Compound	Symmetry	Case	Functional	Remark	Result
CoCu8	I4/mmm	-	DFT-PBEsol	-	electronic DOS in a window of about ±0.4 eV centered on the Fermi energy 0.666 states/eV per atom; near-E_F spin polarization -49.51 %; maximum atom-resolved spin moment 1.103 Bohr magnetons
Ba3O	Cmme, #67	-	SevenNet-0 (machine-learned potential)	doubtful: it relaxed to a cell whose proportions differ from the given one's by over 8%	formation enthalpy -1.3 eV per atom
GaPt4Sc5	P4/mmm, #123	point defect Hg_Ga, substitution level 1/4	DFT-PBEsol	-	electronic DOS in a window of about ±0.4 eV centered on the Fermi energy 0.639 states/eV per atom
InTi3N2	P63/mmc, #194	neutral point defect V_In, relative to the pure elements, supercell of 48 atoms	DFT-PBEsol	-	formation enthalpy 2.1 eV